Computed values

| Formula | Symmetry | Case | Theory | Remark | Result |
|---|---|---|---|---|---|
| Cu4Ag3In3Sn2 | R3m | - | HSE06 | - | calculated band gap 0.0 eV |
| trigonal HfZrVS6 | P3m1, no. 156 | - | r²SCAN+rVV10 | doubtful: it includes the strain energy of another functional's geometry | enthalpy of formation -1.6 eV/atom |
| orthorhombic BaSnBi2 | Cmcm, no. 63 | - | PBEsol | doubtful | DOS within ~0.2 eV of E_F 0.419 states/eV per atom |
| triclinic Ti4NbW3Cu4 | P-1, no. 2 | at 5 GPa | PBEsol | - | average volume per atom 14 A^3/atom |
| tetragonal RuRh2In3 | I4/mmm, no. 139 | I4/mmm order with 56% unlike pairs | PBEsol | doubtful: the average over energy may be far from the value at the Fermi level itself, and can even change the other way | DOS within ~0.4 eV of E_F 0.346 states/eV per atom |
| IrCuAl2 | Cmme | - | r²SCAN | - | average volume per atom 13 A^3/atom |
| tetragonal Ni7GaAs2 | I4/mmm, no. 139 | - | r²SCAN | - | enthalpy of formation -0.3 eV/atom |
| orthorhombic ordered La2GeS0.5Se0.5 | Imma, no. 74 | Imma order with 46% unlike pairs | PBEsol | - | average volume per atom 28 A^3/atom |
| Sc6ZrTiO2 | Cm | - | r²SCAN | - | θ_D from elastic constants 440.6 K |
| orthorhombic ordered CaMg0.25Zn0.75Ge | Imm2, no. 44 | - | SevenNet-0 (machine-learned potential) | - | average volume per atom 22 A^3/atom |
| tetragonal ordered SrZn2Sn0.25Ge0.25Si1.5 | I-42m, no. 121 | at 5 GPa | PBEsol | - | DOS within ~0.4 eV of E_F 0.171 states/eV per atom |
| rhombohedral Sc4RhCu2Ga | R-3m, no. 166 | - | r²SCAN | - | DOS within ~0.2 eV of E_F 0.591 states/eV per atom |
| trigonal MnFe | P-3m1, no. 164 | - | LDA | - | DOS within ~0.2 eV of E_F 1.107 states/eV per atom |
| hexagonal ordered Mg0.5Cd0.5Se | P-6m2, no. 187 | - | LDA | - | enthalpy of formation -0.8 eV/atom |
| monoclinic SnV2S6 | C2/m, no. 12 | no spin | LDA | doubtful: it includes the strain energy of another functional's geometry | relative energy vs. FM start -55.89 meV per V atom |
| Sr2Pd3CuBi4 | P-4m2 | -2.4% uniaxial strain along [100] | HISS | - | calculated band gap 0.0 eV |
| MnB4 | Immm | spins parallel | PBEsol | - | magnetic moment 0.1 μB per atom |
| tetragonal Mo5Ge3 | I4/mcm, no. 140 | -1.5% uniaxial strain along [001] | PBEsol+DMFT | - | max. long-lived d moment (PM state) 0.119 Bohr magnetons; maximum short-time (τ = 0) d-shell moment 1.766 Bohr magnetons; quasiparticle mass enhancement 1/Z 1.125 |
| SrSb2 | P21/m | - | OFR2 | - | DOS within ~0.4 eV of E_F 0.263 states/eV per atom |
| orthorhombic Cd3GeS3Te | Amm2, no. 38 | -3% biaxial strain in the (001) plane | r²SCAN | - | harmonic average of the effective mass of holes over crystal directions 0.558 m₀; strain energy 7.419 meV atom⁻¹; half-trace of the in-plane stress tensor (compression negative) -1.500 GPa |
| Mg2Ni3O8 | C2/m | - | BEEF-vdW | - | calculated direct gap E_g,dir 0.960 eV |
| Mg2Pb5S5Se2 | R3m | - | PET-OMAD-S (machine-learned potential) | - | isotropic shear modulus μ (Hill approximation) 27.91 GPa; E_VRH 71.87 GPa; elastic modulus C11 84.68 GPa; elastic modulus C12 34.01 GPa; elastic modulus C13 45.29 GPa; elastic modulus C33 91.12 GPa |
| tetragonal Li5HCl4 | I4/mmm, no. 139 | - | PBE0 | - | calculated band gap 6.6 eV |
| MgFePd6 | P4/mmm | +1% biaxial strain in the (001) plane | PBEsol | - | strain energy 1.242 meV atom⁻¹; half-trace of the in-plane stress tensor (compression negative) 1.420 GPa |